According to DFT (PBEsol), ordered CoNiGe$_{0.5}$Si$_{1.5}$ (No. 6) ((001)-plane biaxial strain: +1.5%) has a density of states within about 0.2 eV of the Fermi level of 0.383 states/eV per atom.

At the DFT (LDA) level, L10 FeNi ((001)-plane biaxial strain: -1%) shows a density of states within about 0.2 eV of the Fermi level of 0.693 states/eV per atom, a mean Fermi velocity of 4.109 10⁵ m/s, a spin polarisation near the Fermi level of -16.91 % and a largest spin moment on one atom of 2.375 μB. Measurements on unstrained Fe0.5Ni0.5 (alloy, Fm-3m) find an ordered moment of 2.54 μB (single crystal, for Fe, 300 K, disordered, neutron scattering).

According to DFT (PBE), ordered Ta$_{0.5}$Nb$_{0.5}$N (No. 187) (uniaxially strained by +3.6% along [1$\bar{1}$00]) has a density of states within about 0.2 eV of the Fermi level of 0.069 states/eV per atom, an energy relative to the unstrained cell of 22.23 meV/atom and a uniaxial stress, positive in tension of 17.97 GPa.

According to DFT (PBEsol), SnSi3Ge4 (R3m) (-2.4% biaxial strain in the (10-10) plane) has a density of states within about 0.2 eV of the Fermi level of 0.061 states/eV per atom, an energy relative to the unstrained cell of 12.92 meV/atom and a mean in-plane stress, positive in tension of -3.721 GPa.

According to DFT (PBEsol), Ir$_{3}$Nb (No. 221) has a density of states within about 0.2 eV of the Fermi level of 0.402 states/eV per atom and a mean Fermi velocity of 5.910 10⁵ m/s.

At the DFT (LDA) level, ReWSe$_{4}$ (No. 187) (under 1 GPa pressure) shows a density of states within about 0.2 eV of the Fermi level of 0.562 states/eV per atom and a largest spin moment on one atom of 0.000 μB.

According to DFT (PBE), Ti (Im-3m) has a density of states within about 0.2 eV of the Fermi level of 2.318 states/eV per atom and a mean Fermi velocity of 2.946 10⁵ m/s.

At the DFT (LDA) level, SnAuLi$_{2}$ (No. 216) (under 5 GPa pressure) shows a density of states within about 0.2 eV of the Fermi level of 0.239 states/eV per atom and a mean Fermi velocity of 10.84 10⁵ m/s.